First-principles data

| crystal | symmetry | method | volume [Å³/atom] |
|---|---|---|---|
| BeZrGe | #194 | DFT (r2SCAN) | 15.1 |
| OsSb2Te | #14 | r2SCAN+rVV10 | 25.4 |